First-principles data

the gas-phase dissociation c-C4H6F2 → C4H6F (SMILES F[C]1CCC1) + F, parent molecule: 1,1-difluorocyclobutane; ωB97M-V//ωB97X-D3(BJ) (remark: not checked against measurements); BDE at 0 K: 5.27 eV
the gas-phase dissociation CF2Cl → CF2 + Cl; r2SCAN-D4//ωB97X-D3(BJ) (remark: not checked against measurements); BDE at 0 K: 2.46 eV
the gas-phase dissociation Ti(SH)3 → Ti(SH)2 + SH; PBE0-D3(BJ)//ωB97X-D3(BJ) (remark: not checked against measurements); BDE at 0 K: 3.36 eV
splitting of a free SbHF molecule into neutral SbH and F fragments; PBE0-D3(BJ)//ωB97X-D3(BJ) (remark: not checked against measurements); BDE at 0 K: 4.10 eV
splitting of a free TeOF4 molecule into neutral TeOF3 and F fragments; CCSD(T)//ωB97X-D3(BJ) (remark: not checked against measurements); BDE at 0 K: 3.49 eV
splitting of a free MgClBr molecule into neutral MgBr and Cl fragments; ωB97M-V//ωB97X-D3(BJ) (remark: not checked against measurements); BDE at 0 K: 4.78 eV
splitting of a free GaFBr2 molecule into neutral GaBr2 and F fragments; r2SCAN-D4//ωB97X-D3(BJ) (remark: not checked against measurements); BDE at 0 K: 5.04 eV
dissociation of gaseous ZrF(OH)2 into ZrF(OH) and OH; r2SCAN-D4//ωB97X-D3(BJ) (remark: not checked against measurements; a ground state's spin is unsure); BDE at 0 K: 5.60 eV
the gas-phase dissociation SbFBr → SbBr + F; ωB97M-V//ωB97X-D3(BJ) (remark: not checked against measurements); BDE at 0 K: 4.31 eV
dissociation of gaseous TaCl5(CO) into TaCl5 and CO; PBE0-D3(BJ)//ωB97X-D3(BJ) (remark: not checked against measurements); BDE at 0 K: 0.46 eV
the gas-phase dissociation ReO(NMe2) → Re(NMe2) + O; B2GP-PLYP-D3(BJ)//ωB97X-D3(BJ) (remark: not checked against measurements); BDE at 0 K: 7.13 eV
splitting of a free SnF2Br2 molecule into neutral SnFBr2 and F fragments; CCSD(T)//ωB97X-D3(BJ) (remark: not checked against measurements); BDE at 0 K: 4.67 eV
gas-phase dissociation InCl3(PMe3) → InCl3 + PMe3; B2GP-PLYP-D3(BJ)//ωB97X-D3(BJ) (remark: not checked against measurements); BDE at 0 K: 1.63 eV
dissociation of gaseous Mo(PF3)3 into Mo(PF3)2 and PF3; r2SCAN-D4//ωB97X-D3(BJ) (remark: not checked against measurements; a ground state's spin is unsure); BDE at 0 K: 2.76 eV
the gas-phase dissociation YCl3(C2H4) → YCl2(C2H4) + Cl; PBE0-D3(BJ)//ωB97X-D3(BJ) (remark: not checked against measurements); BDE at 0 K: 4.63 eV
the gas-phase dissociation AlH2 → AlH + H; ωB97M-V//ωB97X-D3(BJ) (remark: not checked against measurements); BDE at 0 K: 1.92 eV
gas-phase dissociation MoCp2F → MoCpF + Cp; B2GP-PLYP-D3(BJ)//ωB97X-D3(BJ) (remark: not checked against measurements); BDE at 0 K: 3.58 eV
the gas-phase dissociation VMe3 → VMe2 + CH3; r2SCAN-D4//ωB97X-D3(BJ) (remark: not checked against measurements); BDE at 0 K: 2.24 eV
splitting of a free OCH2CF3 molecule into neutral CF3CH2 and O fragments, parent molecule: 2,2,2-trifluoroethoxyl radical; B2GP-PLYP-D3(BJ)//ωB97X-D3(BJ) (remark: not checked against measurements); BDE at 0 K: 3.76 eV
splitting of a free TaCl3 molecule into neutral TaCl2 and Cl fragments; CCSD(T)//ωB97X-D3(BJ) (remark: not checked against measurements; a ground state's spin is unsure); BDE at 0 K: 4.79 eV
splitting of a free VO(NH2)3 molecule into neutral V(NH2)3 and O fragments; B2GP-PLYP-D3(BJ)//ωB97X-D3(BJ) (remark: not checked against measurements); BDE at 0 K: 7.04 eV
gas-phase dissociation Ru(CO)3(thf) → Ru(CO)3 + THF, thf: tetrahydrofuran; B2GP-PLYP-D3(BJ)//ωB97X-D3(BJ) (remark: not checked against measurements); BDE at 0 K: 1.44 eV
gas-phase dissociation AlMe3(CO) → AlMe3 + CO; ωB97M-V//ωB97X-D3(BJ) (remark: not checked against measurements); BDE at 0 K: 0.26 eV
splitting of a free SiF4(NH3) molecule into neutral SiF3(NH3) and F fragments; PBE0-D3(BJ)//ωB97X-D3(BJ) (remark: not checked against measurements); BDE at 0 K: 6.59 eV